B2GP-PLYP-D3(BJ)//ωB97X-D3(BJ) run on removal of one bromine atom from an isolated WClBr₃ molecule to leave WClBr₂ (remark: not checked against measurements) finished: bond cleavage energy at 0 K = 3.43 eV
rev-vdW-DF2 run on O₂* dissociation to 2 O* on CH₂CHCH₂/Rh(111) at a coverage of 3.0 CH₂CHCH₂/nm², 1.01 nm² cell (remark: this method missed its lab check on clean surfaces' barriers; any barrier to entering the layer is left out) finished: saddle-point energy with respect to the gaseous reactant = -1.80 eV